DFT results

RPBE//r2SCAN+rVV10 gives the reaction SiH2* → SiH* + H* (decomposition of an adsorbed fragment; the group's H moves to a surface Si atom that is bonded to its site) bridging neighbouring atoms of two dimers in one row (Si and Si) on otherwise clean Si(001)-2×1 under +3.0% in-plane strain (2.51 nm² simulation cell) (remark: not checked against measurements; a bare dimer is flat rather than buckled in some state; a structure isn't fully relaxed; its electronic state is in doubt; on this stretched face a flat dimer may be lower; the reference surface isn't in its lowest form) a reaction energy to the product, at the best site found of 0.17 eV.

rev-vdW-DF2//r2SCAN+rVV10 predicts that the etch step *NiCl + *Cl → NiCl2(g) (the Ni is an adatom, and takes Cl from the terrace) on NiAl(110) with 4.3 Cl per nm² on its terrace (0.92 nm² cell) (remark: not checked against measurements) has an energy of reaction forming the adsorbed product, lowest-energy structure found of -0.15 eV.

ωB97M-V//r2SCAN+rVV10 predicts that the reaction O-InMe2* + O3 → O-InMe(CH2-OOOH)* (oxidant's insertion; following O-H* + InMe3 → O-InMe2* + CH4; the grafted In is bonded to one O and one OH of the surface) on α-cristobalite SiO2(101) surface with a single-silanol density of 4.9 nm⁻² (1.63 nm² simulation cell) (remark: not checked against measurements) has an E_rxn (product vs. separated reactants) of -2.12 eV and a reaction energy relative to the separated reactants, product at the best site found of -2.51 eV.

optB88-vdW//r2SCAN+rVV10 gives the reaction Si-H* + SiMe3(NMe2) → Si-NMe2* + SiHMe3 (SiMe3(NMe2) = (dimethylamino)trimethylsilane) on (0001) face of 4H-SiC with a single hydrogen atom on every outermost silicon (0.98 nm² periodic slab model) (remark: not checked against measurements; on the hexagonally stacked one of this polytype's two terraces) a reaction energy to the adsorbed products, relative to the separated reactants of -0.12 eV, a reaction energy including product desorption, relative to the separated reactants of 0.32 eV and a desorption energy of the gaseous by-product of 0.44 eV.

RPBE//r2SCAN+rVV10 gives the reaction H* + H* → H2(g) (recombinative desorption) at the two atoms of one dimer (Ge-H and Ge-H) on otherwise clean Ge(001)-2×1 under −3.0% in-plane strain (2.41 nm² simulation cell) (remark: not checked against measurements; other bonds change too; the surface rearranged as it relaxed) a reaction energy with products at infinite separation of 0.64 eV, a reaction energy ΔE before by-product desorption, products adsorbed of 0.66 eV and a desorption energy of the gaseous product of -0.03 eV.

r2SCAN+rVV10 predicts that the reaction Si-F + HBr → Si-Br + HF of one molecule with one Si-F bond in fluorosilicate glass (SiOF) with 7% F (modelled as Si36F8O68) (at one 1.59 Å bond picked for a low transition state, with the attacked Si bonded to 1 F and 3 O, and the leaving F to 1 Si) (remark: this method missed its lab check on reaction energies; the glass is a bond-switching model) has an overall reaction energy from the separated molecule and glass to the reacted glass and gaseous by-product (negative if exothermic) of 0.60 eV.

RPBE//rev-vdW-DF2 predicts that the reaction Al(CH3CH(CH2)CH3)(acac)* → Al(acac)* + CH3CH(CH2)CH3* on Al-terminated RuAl(100) (acac: acetylacetonate) (remark: this method puts whole depositions too far uphill) has a ΔE_rxn (species adsorbed separately) of 0.72 eV.

r2SCAN+rVV10//rev-vdW-DF2 gives the reaction Al(C2H5)(dmap)* → Al(dmap)* + C2H5* on Al-terminated θ-CuAl2(001) (dmap: 1-dimethylamino-2-propoxide) (remark: this method puts whole depositions too far uphill) a ΔE_rxn (species adsorbed separately) of 0.24 eV.

rev-vdW-DF2 gives the reaction Mo(CH2CHCH2)* + O* → Mo* + CH2CH(CH2)O* on Mo(110) (remark: this method puts whole depositions too far uphill) a ΔE_rxn (species adsorbed separately) of 1.80 eV.

r2SCAN+rVV10//rev-vdW-DF2 predicts that the reaction Ir(EtCp)* + O* → Ir* + cyclo[C(CH2CH3)(O)CHCHCHCH]* on Ir(211) (remark: this method puts whole depositions too far uphill) has a ΔE_rxn (species adsorbed separately) of 1.06 eV.

rev-vdW-DF2 gives CHCCHC* → 2 CHC* on Ru(10-11) (remark: not checked against measurements) a ΔE_rxn (species adsorbed separately) of -0.27 eV.

r2SCAN+rVV10 predicts that the etch step *WBr2 + *Br → WBr3(g) (the W is an adatom, and takes Br from the terrace) on Br-covered W(110) (0.9 Br atoms per nm² on the terrace) (in-plane supercell area: 1.13 nm2) (remark: not checked against measurements) has an E_rxn to the adsorbed product state of 1.16 eV.

optB88-vdW//r2SCAN+rVV10 gives the reaction O-H* + Hf(NMe2)4 → O-Hf(NMe2)3* + HNMe2 (Hf(NMe2)4 = tetrakis(dimethylamido)hafnium) at a full inhibitor layer of acetic acid (bound by AcOH + OH* → C2H3O2* + H2O; 4.1 per nm²), less one molecule per cell, on amorphous MoO3 with 4.1 OH per nm² (a model of molybdenum's native oxide) (1.46 nm² cell) (remark: not checked against measurements; a structure isn't fully relaxed; its electronic state is in doubt; one patch of a glass that a learned potential made; the reference layer relaxed to a lower form) a reaction energy to the adsorbed products, relative to the separated reactants of -2.86 eV.

r2SCAN+rVV10//rev-vdW-DF2 gives the reaction Ir(Me-amd)(CO)2* + H* → Ir(CO)2* + HMe-amd* on Al/Ir-terminated IrAl(110) (HMe-amd: N,N'-dimethylacetamidine, Me-amd: N,N'-dimethylacetamidinate) (remark: this method puts whole depositions too far uphill) a ΔE_rxn (species adsorbed separately) of 0.19 eV.

RPBE//rev-vdW-DF2 gives the reaction Mo(N(CH3)2)4* → Mo(CH3NCH2)(N(CH3)2)3* + H* on Si-terminated tetragonal MoSi2(112) (remark: this method puts whole depositions too far uphill) a ΔE_rxn (species adsorbed separately) of -0.84 eV.

RPBE//rev-vdW-DF2 gives dissociation of adsorbed C2H2 into 2 adsorbed CH on the Si-terminated tetragonal WSi2(112) surface (remark: not checked against measurements; the surface itself rearranges) a ΔE_rxn (species adsorbed separately) of -0.67 eV.